First-principles data

| Compound | Space group | Case | Method | Remark | Result |
|---|---|---|---|---|---|
| InGaZnO4 | P2/m | Li-F pair (Li_{Zn}–F_{i}), Ga and Zn ordered in rows, charge +1, spin 3/2, about C1 symmetry, nucleus: Ga with 5 O at 1.85 to 2.07 Å, 4.31 Å from the atom with the most spin | HSE | the isotropic part lacks core polarization | ⁶⁹Ga isotropic hyperfine coupling -38.5 MHz; ⁶⁹Ga anisotropic hyperfine parameter b (A∥ = a + 2b) -1.03 MHz |
| Ga-Zn-O in the amorphous phase (Ga:Zn at. ratio 2:1) | - | Zn atom (bonded to 4 O at 1.92 to 2.06 Å), non-defective cell, melt-quench realization 7 | r2SCAN with semicore states | such values missed their lab check; a learned potential made the glass | nuclear quadrupole coupling constant C_Q of ⁶⁷Zn 16.9 MHz |
| Si dangling bond (Ge, O, Si back bonds) near the interface in HfO2/SiO2/Si0.5Ge0.5(001) strained to match Si | - | 0.4 Å into the Si0.5Ge0.5 from interface 4, the lower (001) face of Si0.5Ge0.5 against SiO2, total charge 0, reaction: Si• + H2O → Si-OH + H | r2SCAN + harmonic transition-state theory | one path at one site in one model; the released atom ends up bonded, not free; more than one step, with one saddle converged; only H's modes are counted; no tunnelling; not checked against measurements | k_H/k_D for the forward reaction at 125 °C 6.6; k_H/k_D for the forward reaction at 400 °C 3.1; hydrogen/deuterium rate ratio of the back reaction at 125 °C 2.9; hydrogen/deuterium rate ratio of the back reaction at 400 °C 2.0 |
| the reaction WF6* + H* → WF5* + HF* on Si-terminated tetragonal WSi2(112) precovered with 7.2 H per nm² | - | 1.24 nm² cell | harmonic transition-state theory on rev-vdW-DF2 | this method missed its lab check on clean surfaces' barriers; the layer rearranges into a higher form than its reference, and a lower one may exist; only an estimate, as no saddle converged; may be too fast, as any rise to the separated fragments isn't counted | log₁₀(k_1/s⁻¹), forward step, per site with θ = 1 for each adsorbed reactant, T = 200 °C -12.6; log₁₀(k_1/s⁻¹), forward step, per site with θ = 1 for each adsorbed reactant, T = 300 °C -7.7; log₁₀(k_1/s⁻¹), forward step, per site with θ = 1 for each adsorbed reactant, T = 400 °C -4.2 |
| isolated Co adatom on Al(111) whose top layer contains Mo at a fraction of 1/4 | - | - | GGA-PBEsol | the same calculation in r2SCAN+rVV10 missed its lab check on metal adatoms; functionals disagree on its spin; the added element's arrangement is assumed; one such structure, met by chance | free-atom-referenced adsorption energy once the atom has entered or restructured the surface -5.817 eV |
| homogeneous gas reaction of Ru(CH2CHCHCH2)(CO)2 with N2O yielding RuO(CH2CHCHCH2)(CO)2 and N2 by transfer of an oxygen atom | - | - | transition-state theory with Eckart tunneling on ωB97M-V//ωB97X-D3(BJ) | this method missed its lab check on rates; a far lower saddle may exist | log10 per-collision reaction probability (HPL, 100 °C) -20.5; log10 per-collision reaction probability (HPL, 200 °C) -17.1; log10 per-collision reaction probability (HPL, 300 °C) -14.8; log10 per-collision reaction probability (HPL, 400 °C) -13.2 |
| gaseous MnO2 | - | name: manganese dioxide | G0W0@ωB97X-D3(BJ)//ωB97X-D3(BJ) | not checked against measurements | binding energy of the occupied level numbered 7 from the HOMO, degenerate sets counted once 14.1 eV; binding energy of the occupied level numbered 8 from the HOMO, degenerate sets counted once 14.3 eV; binding energy of the occupied level numbered 9 from the HOMO, degenerate sets counted once 14.6 eV; binding energy of the occupied level numbered 10 from the HOMO, degenerate sets counted once 15.6 eV; binding energy of the occupied level numbered 11 from the HOMO, degenerate sets counted once 28.3 eV; binding energy of the occupied level numbered 12 from the HOMO, degenerate sets counted once 29.0 eV |
| In-Zn-O in the amorphous phase (In:Zn at. ratio 2:1) | - | In atom (bonded to 5 O at 2.04 to 2.21 Å), non-defective cell, melt-quench realization 3 | r2SCAN with semicore states | such values missed their lab check, which had only other elements; a learned potential made the glass | ¹¹⁵In NQCC (C_Q) 392 MHz |
| h-BN | - | C-Si pair (C_{N}–Si_{B}), at the measured lattice, charge +1, spin 1/2, about Cs symmetry, nucleus: N with 3 B at 1.43 to 1.46 Å, 3.21 Å from the atom with the most spin, mean of 2 alike | r2SCAN on HSE06 geometries | - | ¹⁴N nuclear quadrupole coupling constant -0.18 MHz; spin density integrated over the atom's Voronoi cell 0.016 electrons |
| low-cristobalite SiO2(101) with 4.9 single silanol groups per square nanometre | - | reaction O-Ni(dmamp)* + H2O → O-Ni(OH)* + Hdmamp (co-reactant's ligand exchange; following O-H* + Ni(dmamp)2 → O-Ni(dmamp)* + Hdmamp; the grafted Ni is bonded to one O and one OH of the surface; dmamp = 1-dimethylamino-2-methyl-2-propoxo), A = 1.63 nm² per surface cell | r2SCAN+rVV10 | the reference surface isn't in its lowest form; the reference surface relaxed to a lower form | Bader partial charge of the reacting nickel atom at the transition state 1.03 e; Bader partial charge of the reacting nitrogen atom at the transition state -1.00 e; Bader partial charge of the reacting hydrogen atom at the transition state 0.63 e |
| 1T-HfS2 | P-3m1 | Ti at an interstitial site (Ti_{i}) | HSE | a lower state may be missing; not converged with the cell's size; a less sure level; less sure for a partly filled d or f shell; the guest may have taken a host atom's site; this method missed its lab check | E(4+/3+) - E_VBM 0.34 eV; E_CBM - E(4+/3+) 1.52 eV |
| Si–O bond cleavage in water of the SiON model cluster Si(NH2)(OH)2–OSiH3 by OH⁻ accompanied by N(CH3)4⁺ | - | 3 extra explicit H2O, [preassociated etchant] = 1 M, associative mechanism | ωB97M-V/SMD//B3LYP-D4 | this method missed its lab check | ΔG_TS4 relative to the sum of the isolated reactants (Si-O scission, T = 25 °C) 27.7 kJ/mol; product-complex free energy at 25 °C, referenced to the free reactants -14.8 kJ/mol |
| wet-etch step hydrolysing the Ge-H bond of GeH(SiH3)2-H (SiGe cluster model) with water and assisting H3PO4 | - | 3 additional explicit water molecules, 1 M etchant, direct pathway without adduct formation | PBE0-D3(BJ)/SMD//B3LYP-D4 | this method missed its lab check | G_rel of the reactant complex (RC) at 25 °C, with the infinitely separated reactants set to zero 31.3 kJ/mol; free energy barrier measured from the isolated reactants at 25 °C for forming Ge–O and breaking Ge–H with H transfer 146.4 kJ/mol; product-complex free energy at 25 °C, referenced to the free reactants 38.8 kJ/mol |
| TaB2 | P6/mmm | interstitial Mg diffusion | RPBE on r2SCAN geometries | not checked against measurements | in-plane migration barrier, (001) plane 3.22 eV; upper-bound activation energy for migration in three dimensions 3.43 eV; formation energy of the highest transition state for Mg migration, referenced to bulk Mg 12.61 eV; energy of the true interstitial relative to the lowest-energy configuration, in which it occupies a host site 2.56 eV; activation energy for migration as a true interstitial, with no stop on a host atom's site 0.66 eV |
| the reaction CH3CH2OH* → CH2CH2OH* + H* on Ru(0001) precovered with 1.9 (MeCp) per nm² | - | 1.59 nm² cell | rev-vdW-DF2 | this method missed its lab check on clean surfaces' barriers; the clean surface's cell may differ in width | transition-state destabilisation relative to the clean surface, both energies referenced to the gas (positive = less stable) 0.42 eV |
| the aqueous cleavage of the Al-N bond of Al(OH)2(H2O)-NHAl(OH)2(H2O) (a cluster model of AlN) by NH2OH (by its O) | - | 3 further explicit waters, etchant at 1 mol/L, a path on which the metal first binds the new group | r2SCAN-D4/SMD//B3LYP-D4 | this method missed its lab check; includes the metal's uptake of water; the metal may hold too few waters; forms with a further bridge, which can be much lower, were left out | G_rel of the reactant complex (RC) at 25 °C, with the infinitely separated reactants set to zero -30.7 kJ/mol; Gibbs energy of activation Δ‡G for TS1 measured from the isolated reactants (formation of the Al-O bond, 25 °C) 6.4 kJ/mol; product-complex free energy at 25 °C, referenced to the free reactants -72.7 kJ/mol |